Simulation summary

gas-phase dissociative ionization e⁻ + Nb(NtBu)(OH) → Nb(NtBu) + OH⁺ + 2 e⁻ by r2SCAN-D4//ωB97X-D3(BJ) (remark: not checked against measurements; a ground state's spin is unsure) -> thermochemical threshold E_th(0 K) 17.73 eV